Calculated properties

We ran HISS on a neutral missing Si atom (v(Si)) (next to 6 Hf and 3 Pd) in PdHfSi (#11) (36-atom supercell) and found that its D(E) averaged from about 0.4 eV below to about 0.4 eV above EF is 0.260 states/eV per atom.

When substitutional La on the Ba site (La(Ba)) in AuPt₂Ba₆ (#162) (substitution level 1/18) is calculated with vdW-DF-cx, the D(E) averaged from about 0.4 eV below to about 0.4 eV above EF is 0.579 states/eV per atom.

We ran r2SCAN+SOC on Rh₄MgSr₂As₃ (#21) and found that its D(E) averaged from about 0.4 eV below to about 0.4 eV above EF is 0.526 states/eV per atom.

When Cu substituting for Mg in Mg4Rh7As6 (Im-3m) (1 in 8) is calculated with DFT (r2SCAN), the D(E) averaged from about 0.4 eV below to about 0.4 eV above EF is 0.333 states/eV per atom.

When substitutional Si on the Ag site (Si(Ag)) in L12 AgPt₃ (substitution level 1/8) is calculated with AM05, the D(E) averaged from about 0.4 eV below to about 0.4 eV above EF is 0.874 states/eV per atom.

We ran r2SCAN+rVV10 on CoNb (#51) and found that its D(E) averaged from about 0.4 eV below to about 0.4 eV above EF is 0.998 states/eV per atom.

When neutral interstitial Cu (Cuᵢ) in AmOBr (#129) (24-atom supercell) is calculated with DFT (PBEsol) (remark: doubtful), the D(E) averaged from about 0.4 eV below to about 0.4 eV above EF is 1.325 states/eV per atom and the spin polarisation in the vicinity of the Fermi level is 100 %.

When a neutral Bi vacancy in Sr2BiF2 (I4/mmm) (25-atom cell) is calculated with r2SCAN+D4+SOC, the D(E) averaged from about 0.4 eV below to about 0.4 eV above EF is 0.198 states/eV per atom.

We ran WC on substitutional I on the Te site (I(Te)) in Hf₅Te₄ (#87) (substitution level 1/12) and found that its D(E) averaged from about 0.4 eV below to about 0.4 eV above EF is 0.560 states/eV per atom.

When substitutional Si on the Ga site (Si(Ga)) in GaZnHf₄ (#124) (substitution level 1/4) is calculated with hybrid DFT (HSE06), the D(E) averaged from about 0.4 eV below to about 0.4 eV above EF is 0.721 states/eV per atom.

We ran BEEF-vdW on substitutional Cu on the Ru site (Cu(Ru)) (site 1 of 4) in Al₈CoRu₇ (#65) (substitution level 1/14) and found that its D(E) averaged from about 0.4 eV below to about 0.4 eV above EF is 0.678 states/eV per atom.

We ran DFT (r2SCAN) on a neutral Fe-on-Hf antisite in HfFeCo4 (F-43m) (24-atom cell) and found that its D(E) averaged from about 0.4 eV below to about 0.4 eV above EF is 0.910 states/eV per atom, its spin polarisation in the vicinity of the Fermi level is -60.79 %, its total magnetic moment per cell is 39.45 Bohr magnetons and its max. atomic spin moment ms is 3.127 Bohr magnetons.

We ran DFT (r2SCAN) on AlAg₃CuTi (#38) and found that its D(E) averaged from about 0.4 eV below to about 0.4 eV above EF is 0.384 states/eV per atom and its enthalpy of mixing ΔH_mix from the Cmmm end members TiCu₄Al and TiAg₄Al is 42.31 meV/atom.

When a neutral missing Zr atom (v(Zr)) (site 1 of 2) in Zr₃Sc₂CaN₆ (#2) (36-atom supercell) is calculated with hybrid DFT (HSE06), the D(E) averaged from about 0.4 eV below to about 0.4 eV above EF is 0.106 states/eV per atom.

We ran DFT (r2SCAN) on a neutral missing As atom (v(As)) in Sc₂PAs (#166) (28-atom supercell) and found that its D(E) averaged from about 0.4 eV below to about 0.4 eV above EF is 0.241 states/eV per atom.

We ran DFT (r2SCAN) on Sc2FeSiSn (C2/m) and found that its D(E) averaged from about 0.4 eV below to about 0.4 eV above EF is 0.584 states/eV per atom.

When Hf5C4N (C2/m) is calculated with r2SCAN+D3(BJ)-ATM, the D(E) averaged from about 0.4 eV below to about 0.4 eV above EF is 0.145 states/eV per atom.

We ran r2SCAN+SOC on a neutral Cu-on-Al antisite defect (Cu(Al)) (14-fold site) in Al₂CuIr (#67) (32-atom supercell) and found that its D(E) averaged from about 0.4 eV below to about 0.4 eV above EF is 0.183 states/eV per atom.

We ran hybrid DFT (HSE06) on substitutional Sc on the Zr site (Sc(Zr)) in AlPd₉Zr₂ (#123) (substitution level 1/4) and found that its D(E) averaged from about 0.4 eV below to about 0.4 eV above EF is 0.230 states/eV per atom.

When a neutral Al interstitial in Sc12TiAl3 (P4/mmm) (32-atom cell) is calculated with rMS-RPBEl, the D(E) averaged from about 0.4 eV below to about 0.4 eV above EF is 1.206 states/eV per atom.

When W3MoSi8 (P4/mmm) is calculated with rev-vdW-DF2, the D(E) averaged from about 0.4 eV below to about 0.4 eV above EF is 0.132 states/eV per atom.

When La substituting for Y in Mg6YTi (P4/mmm) (1 in 4) is calculated with rVV10 (remark: doubtful: the run may have ended in a false, metastable or unconverged electronic or spin state), the D(E) averaged from about 0.4 eV below to about 0.4 eV above EF is 0.994 states/eV per atom, the total magnetic moment per cell is 0.002 Bohr magnetons and the max. atomic spin moment ms is 0.000 Bohr magnetons.

We ran vdW-DF-cx on Sb10Se3 (R-3m) and found that its D(E) averaged from about 0.4 eV below to about 0.4 eV above EF is 0.153 states/eV per atom.

When Zn₂Au₄YMg (#166) is calculated with DFT (PBEsol), the D(E) averaged from about 0.4 eV below to about 0.4 eV above EF is 0.368 states/eV per atom.